1. G-phase Ti6Co7Al16: optB88-vdW DOS within ~0.4 eV of EF 0.744 states/eV per atom
2. In in P63/m, (10-11) surface, 8.2 Å film: BEEF-vdW electron work function 4.12 eV; vs measured: In (tetragonal, In type, I4/mmm): work function 4.08 eV